DFT results

At the r2SCAN (VASP) level, interstitial Cu at the I2 stacking fault on (0001) in CdSe [P63mc] (charge +1, relative to its lowest site in the bulk on the polar fault's lower-energy side) (remark: not checked against measurements; uncertain by about 0.01 eV from the potential step across the fault) shows a site energy at 12.4 Å from the fault center toward the anion face, next to 3 Se of 0.021 eV.
At the PBEsol on rescaled r2SCAN geometries (VASP) level, substitutional Cu solute on the Ag site at a coherent (111) twin boundary in cubic Ag [Fm3̄m, #225] (ΔE = E(site) − E(bulk site)) (remark: not checked against measurements) shows an E_seg (hexagonal stacking, 0.0 Å from the fault midplane) of 0.004 eV and an E_seg (cubic stacking, 2.4 Å from the fault midplane) of 0.004 eV.
According to HSE06 on r2SCAN geometries (VASP), In-site Mn at the (111) ISF in cubic InP [F4̄3m, #216] (-1 charge state, referenced to the corresponding bulk site on the energetically favored side of the polar fault) (remark: not checked against measurements; uncertain by about 0.005 eV from the potential step across the fault) has a site energy at 0.4 Å from the fault center toward the cation face (hexagonal stacking) of 0.015 eV and a site energy at 3.0 Å from the fault center toward the anion face (hexagonal stacking) of -0.003 eV.
At the PBEsol on rescaled r2SCAN geometries (VASP) level, N-site Bi at the (111) ISF in cubic AlN [F4̄3m, #216] (charge q = 0, vs. the same site in the bulk crystal) (remark: not checked against measurements) shows a site energy at 0.3 Å from the fault center toward the anion face (hexagonal stacking) of 0.322 eV, a site energy at 2.2 Å from the fault center toward the cation face (hexagonal stacking) of 0.060 eV and a site energy at 4.7 Å from the fault center toward the cation face (cubic stacking) of -0.163 eV.
According to PBEsol, the solute element Zn at the (100)-oriented free surface of cubic Cu [Fm3̄m, #225] (one Zn solute per 7.6 Å of ledge, unreconstructed vicinal (9 1̄ 1) face with ledges along [011] and terraces 11.4 Å across, energy zero taken as Zn embedded mid-terrace in the top layer, replacing one Cu) (remark: not checked against measurements) has a site energy of the solute embedded in the step edge in place of one copper atom of -0.02 eV, a substitutional site energy at a surface-layer Cu position at the step bottom of 0.11 eV, a relative energy of the step-bound adatom configuration (additional Cu atom taken at the bulk energy per atom) of 0.16 eV and a site energy of the solute adsorbed on the terrace, with a bulk reservoir for the extra copper atom of 0.59 eV.
According to PBEsol on rescaled r2SCAN geometries (VASP), substitutional Ga solute on the B site at a coherent (111) twin boundary in cubic BP [F4̄3m, #216] (rotation twin boundary, defect charge 0, with respect to the same defect in the bulk) (remark: not checked against measurements) has a site energy at 1.0 Å from the fault center toward the anion face (hexagonal stacking) of -0.118 eV and a site energy at 1.6 Å from the fault center toward the cation face (cubic stacking) of -0.068 eV.